First-principles data

SiOCH model surface of methylated a-SiO2 (2.8 Si-CH3/nm², 1.4 OH/nm²), reaction C3H9Si* + HNMe2 → C5H15NSi + H* (HNMe2 = dimethylamine) at a full inhibitor layer of (dimethylamino)trimethylsilane (bound by SiMe3(NMe2) + H* → SiC3H9* + C2H7N; 0.7 per nm²), 1.45 nm² cell, gas at 10 Pa; transition-state theory on optB88-vdW//r2SCAN+rVV10 (remark: r2SCAN+rVV10 missed its lab check on layers' densities and losses; one patch of a glass that a learned potential made; the slab may have a lower form); Arrhenius activation energy of desorption of the gaseous product (250 °C): 0.82 eV; log10 of the rate constant of desorption of the gaseous product in s⁻¹ (250 °C): 10.3
bare amorphous HfO2, reaction Ru(tmm)(CO)3 → Ru(tmm)(CO)2* + CO (Ru(tmm)(CO)3 = tricarbonyl(trimethylenemethane)ruthenium), 1.19 nm² cell, gas at 10 Pa; transition-state theory on ωB97M-V//r2SCAN+rVV10 (remark: not checked against measurements; one patch of a glass that a learned potential made); Arrhenius activation energy of desorption of the gaseous product (250 °C): 0.30 eV; log10 of the rate constant of desorption of the gaseous product in s⁻¹ (250 °C): 12.1
β-Si3N4(0001) with 6.0 OH and 6.0 NH per nm², carrying the product of O-H* + Ru(dmpd)2 → O-Ru(dmpd)* + Hdmpd, reaction Ru(dmpd)* + H2 → RuH* + Hdmpd, 1.50 nm² cell, gas at 10 Pa; transition-state theory on ωB97M-V//r2SCAN+rVV10 (remark: not checked against measurements; the precursor's own reaction is doubtful; the slab has a lower form); Arrhenius activation energy of desorption of the gaseous product (250 °C): 2.41 eV; log10 of the rate constant of desorption of the gaseous product in s⁻¹ (250 °C): -2.4
(0001) surface of wurtzite CoO bearing 5.7 bridging OH groups per square nanometre, representing cobalt native oxide, reaction O-H* + HfCp(NMe2)3 → O-Hf(C5H5)(NMe2)2* + HNMe2 (HfCp(NMe2)3 = (cyclopentadienyl)tris(dimethylamido)hafnium), 1.40 nm² cell, gas at 10 Pa; transition-state theory on r2SCAN+rVV10 (remark: not checked against measurements; an upper limit); Arrhenius activation energy of desorption of the gaseous product (250 °C): 0.46 eV; log10 of the prefactor of desorption of the gaseous product in s⁻¹ (250 °C): 16.5; log10 of the rate constant of desorption of the gaseous product in s⁻¹ (250 °C): 12.1
clean TiN(100), reaction C4H4N* + H2 → pyrrole + H* at a full inhibitor layer of pyrrole (bound by pyrrole → C4H4N* + ½ H2; 3.9 per nm²), 1.78 nm² cell, gas at 10 Pa; transition-state theory on r2SCAN+rVV10 (remark: this method missed its lab check on layers' densities and losses); Arrhenius activation energy of desorption of the gaseous product (250 °C): 0.77 eV; log10 of the prefactor of desorption of the gaseous product in s⁻¹ (250 °C): 17.6; log10 of the rate constant of desorption of the gaseous product in s⁻¹ (250 °C): 10.3